Calculated properties

Cu2Ge2ScY (P-3m1); r2SCAN; reflectance at 450 nm 39 %; reflectance at 550 nm 48 %; reflectance at 633 nm 55 %; reflectance at 650 nm 57 %